{"formula": "LaYNi2Ge4", "sg": "C2, monoclinic", "case": "substitutional Sb on the Ge site (Sb_Ge) (site 1 of 4), 1 out of 16", "xc": "r²SCAN+rVV10", "near-Fermi-level density of states (DOS, window half-width ≈ 0.4 eV) [states/eV per atom]": 0.392}
{"formula": "YRh2PdGa4", "sg": "R-3m, rhombohedral", "case": "neutral Ga-on-Pd antisite (Ga_Pd), 32 atoms per supercell", "xc": "r2SCAN meta-GGA", "near-Fermi-level density of states (DOS, window half-width ≈ 0.4 eV) [states/eV per atom]": 0.425}